When CoSbTe (P213) is calculated with HSE06, the calculated least direct gap is 0.90 eV and the calculated band gap with spin-orbit coupling is 0.81 eV.
When Ag substituting for Mg (Ag_Mg) in MgO6PdSm2 (P21/c, monoclinic) is calculated with r2SCAN, against HSE06's band edges (remark: 4f levels left out), the defect's donor level, below the conduction-band bottom is 1.96 eV, the defect's acceptor level, above the valence-band top is 1.91 eV and the defect's deepest level, from the nearer band edge is 1.52 eV.
We ran G0W0 with the Wannier-Mott model (from r2SCAN) on cubic barium stannate (remark: with the binding by the Wannier-Mott model) and found that its energy of the lowest direct exciton by G0W0 and the Bethe-Salpeter equation is 3.30 eV.
When the (021) surface of ZnXe7I8F56 (C2/m) is calculated with r2SCAN+rVV10, the surface energy is 0.2 J/m².
We ran r2SCAN on a (001) slab of AgBaHoTe3 (Cmcm, orthorhombic) and found that its surface energy is 0.4 J/m².
When a (10-11) slab of zirconium monosulfide (ZrS) (P63/mmc, hexagonal) is calculated with r2SCAN+rVV10, the work function is 3.6 eV.
We ran r2SCAN on GeHf3O8 (I-42m, tetragonal) and found that its depth of the self-trapped electron's level is 2.57 eV, its electron self-trapping energy is 0.90 eV and its self-trapping energy of an electron on a metal or metalloid is 0.90 eV.
We ran DD-RSH-CAM with spin-orbit coupling on P3SbSn2Zn2 (C2, monoclinic) and found that its calculated excess of the least direct gap over the band gap by DD-RSH-CAM is 0.00 eV.
We ran PBEsol on Ir3Zn (Imm2) and found that its magnetic moment is 0.0 μB per atom.
We ran r2SCAN on an interstitial H atom (H_i) in AsNiRh (Pnma, orthorhombic) and found that its binding energy of one added H atom is -0.94 eV, its volume that one added H atom takes up is 4.3 Å³ and its change of the cell's net moment with one H atom added is 0.00 μB.
We ran r2SCAN on a (301) slab of Ge2MgTb2 (P4/mbm, tetragonal) and found that its surface energy is 1.3 J/m².
When CuMo2P (C2/m, monoclinic) is calculated with r2SCAN, the formation energy is -0.2 eV per atom.